At the r²SCAN+D3(BJ)-ATM level, Ti6AlSiC4 (P-6m2) shows a theoretical electronic band gap of 0.00 eV.
At the optB88-vdW level, CaPd2Cd intermetallic (Fm-3m) shows an electronic DOS in a window of about ±0.2 eV centered on the Fermi energy of 0.438 states/eV per atom, a mean carrier speed at the Fermi energy of 7.054 10⁵ m/s, a stiffness matrix element C11 of 79.72 GPa, a stiffness matrix element C12 of 83.14 GPa and a stiffness matrix element C44 of 43.18 GPa.
According to vdW-DF, palladium nickel silicide (PdNi3Si4) (Pm) (remark: doubtful: it includes the strain energy of another functional's geometry) has a ΔH_f of -0.28 eV atom⁻¹.
According to PBEsol, PbFBr (P4/nmm) (remark: without LO-TO splitting) has an ω_max(Γ) of 262 cm^-1.
At the r²SCAN level, tantalum titanium silicide (TaTiSi2) (Cmmm) (at the lattice parameters of ZrTiSi2) shows an electronic DOS in a window of about ±0.2 eV centered on the Fermi energy of 0.506 states/eV per atom.
According to PBEsol, CdZnGa4O8 (F-43m) has a ΔH_f of -1.80 eV atom⁻¹.
According to r²SCAN, cubic zirconia (Fm-3m) has an average electron effective mass of 0.85 m₀.
At the r²SCAN level, GaAlAsP (Cm) (uniaxial strain ∥ [100]: +3%, transverse dimensions constant) shows a mean nearest-neighbour distance of 2.410 Å, a shortest Ga nearest-neighbour distance of 2.402 Å and a longest Ga–neighbour distance in the first coordination sphere of 2.475 Å.
According to PBE, cobalt platinum nickel silicide (Co2PtNiSi4) (Pm) ((001) biaxial strain, ε = -1.5%) has an atomic volume of 12.7 Å³ per atom.
According to r²SCAN, fcc aluminum has a bulk modulus B of 93 GPa. When it is measured, the bulk modulus is 70 GPa.
At the EAM (force field) level, CoCuAl2 intermetallic (R3m) ((10-10) biaxial strain, ε = +1%) shows an atomic volume of 14.2 Å³ per atom.
According to r²SCAN, dibarium nitride (R-3m) (remark: doubtful: it includes the strain energy of another functional's geometry) has a ΔH_f of -0.62 eV atom⁻¹.
At the GFN1-xTB (tight binding) level, a freestanding sheet of AlB3N2P2 (biaxial strain ε_∥ = -3%) shows a ΔE vs. the undeformed cell of 21.66 meV/atom and a mean normal membrane stress (tension positive) of -5.981 N/m.
According to MACE-MPA-0 (machine-learned potential), MgZn4S4Se (R3m) ((10-10) biaxial strain, ε = +1.5%) has an atomic volume of 21.9 Å³ per atom.
At the PBE level, lanthanum gallate (Imma) (uniaxial strain ∥ [001]: -1.5%) shows an average electron effective mass of 0.41 m₀.
According to LDA (VWN), CoCu intermetallic (P-6m2) has a theoretical electronic band gap of 0.00 eV.
At the PBEsol level, AuAgMg2 intermetallic (Fm-3m) shows a wavenumber of the lowest-lying optical phonon at the Brillouin zone centre (negative if imaginary) of 78.85 cm^-1.
According to GW (G0W0 from PBE), ScAlN2 (P4/mmm) (-1% biaxial strain in the (110) plane) has a theoretical electronic band gap of 1.66 eV.
At the LDA level, Te2MoO9 (Cmmm) (remark: doubtful: the gap is so narrow that the bands may be inverted) shows an average electron effective mass of 0.36 m₀.
At the PBEsol level, scandium gallium indium nitride (Sc2GaIn3N6) (Cm) shows an average electron effective mass of 0.18 m₀.
At the r²SCAN level, B2 LaHg shows an electronic DOS in a window of about ±0.2 eV centered on the Fermi energy of 1.350 states/eV per atom and a mean carrier speed at the Fermi energy of 3.241 10⁵ m/s.
At the GW (G0W0 from PBE) level, zinc oxide (P4_2/mnm) shows a theoretical smallest direct gap of 1.679 eV. When ZnO (P63mc) is measured, the band gap is 3.2 eV (bulk).
According to PBEsol, MnPtNi6 (P4/mmm) (+2% uniaxial strain along [110], other dimensions held) has a net magnetic moment μ of 0.86 μ_B/atom.
According to PBE, W5Mo2 intermetallic (C2/m) has a unit-cell edge length a of 9.536 Å, a unit-cell parameter b of 4.492 Å, a unit-cell parameter c of 5.277 Å, a crystallographic density D_x of 16.41 g cm⁻³, a mean nearest-neighbour distance of 2.750 Å and a β (conventional cell) of 95.77 °.
According to PBE, Cd2PbSSe2 (I-4m2) has a wavenumber of the lowest-lying optical phonon at the Brillouin zone centre (negative if imaginary) of 25.12 cm^-1.
According to PBE, wurtzite zinc selenide ((0001) biaxial strain, ε = -1.5%) has a m_h* (harmonic average over directions) of 0.269 m₀, a ΔE vs. the undeformed cell of 3.515 meV/atom and an average in-plane stress (σ_xx + σ_yy)/2 (tensile > 0) of -1.706 GPa. Experiment gives unstrained ZnSe (phase not stated) a hole mass of 0.6 m_e (300 K, zincblende and wurtzite not distinguished).
According to PBE0, InBN2 (P3m1) has a theoretical electronic band gap of 2.65 eV.
At the PBEsol level, Ga2Al2PAs3 (Cm) shows an atomic volume of 22.1 Å³ per atom.
At the LDA level, Pt3Al7 intermetallic (Im-3m) ((110) biaxial strain, ε = -1%) shows a crystallographic density D_x of 7.929 g cm⁻³, a mean nearest-neighbour distance of 2.521 Å, a shortest Pt nearest-neighbour distance of 2.508 Å, a longest Pt–neighbour distance in the first coordination sphere of 2.761 Å and a perpendicular strain ε_⊥ along the (110) normal of 1.113 %.
According to r²SCAN, ZrPd6Ge3Si3 (P-6m2) has an electronic DOS in a window of about ±0.4 eV centered on the Fermi energy of 0.460 states/eV per atom.
According to SevenNet-l3i5 (machine-learned potential), copper indium gallium oxide (Cu2InGaO4) (P-3m1) has a bulk modulus B of 140 GPa.
At the PBE level, CuNiP (P-62m) shows a crystallographic density D_x of 7.154 g cm⁻³, a mean nearest-neighbour distance of 2.369 Å, a unit-cell edge length a of 6.541 Å, a unit-cell parameter c of 2.880 Å and an avg. NN distance at the Ni site (11 neighbors) of 2.575 Å.